TaHfC2 [R-3m], neutral tantalum on the hafnium site (TaHf), 28-atom supercell, referenced to the pure elements by PET-MAD-S 1.6 (machine-learned potential) => ΔEf 0.9 eV